{"formula": "amorphous In-Ga-Zn oxide (In:Ga:Zn = 1:4:1)", "case": "O atom (bonded to 2 In and 1 Ga at 1.85 to 2.14 Å), defect-free, quenched sample 2", "xc": "r2SCAN with semicore states", "remark": "such values missed their lab check; a learned potential made the glass", "nuclear quadrupole coupling constant C_Q of ¹⁷O [MHz]": 5.24}
{"formula": "TiO2:Nd (rutile, 2 Nd_Ti + 1 V_O in 16 f.u.)", "case": "relaxed to zero stress, lowest-energy configuration sampled, SG P1", "xc": "DD-PBE0 on r2SCAN+rVV10 geometries", "remark": "not checked against measurements; the rutile cell is partly reconstructed; the rutile cell can't hold a distortion that may lower it; 4f levels left out", "calculated energy band gap [eV]": 3.59}
{"formula": "pre-abstraction complex for MoI4 + SiH3 → MoI3 + SiH3I (gas phase)", "case": "S = 3/2", "xc": "r2SCAN-D4//ωB97X-D3(BJ)", "remark": "not checked against measurements", "enthalpy at 298 K with respect to the infinitely separated reactants [kJ mol⁻¹]": -62.7}
{"formula": "SiO2 (amorphous, low density)", "case": "one Kr atom, at one supercell's bottleneck, ringed by 8 Si and 8 O atoms and centred 2.72 Å from the nearest atom of the empty host, with a closest Kr–O contact of 2.95 Å", "xc": "r2SCAN+rVV10", "remark": "the glass is a bond-switching model", "length of the diffusive jump over the energy barrier [Å]": 5.4, "largest net atomic displacement in the glass network on barrier crossing [Å]": 0.1, "Em of that single hop from its higher-energy site (coarser settings) [eV]": 0.43, "activation energy for that single hop out of the deeper well (coarser computational settings) [eV]": 0.45}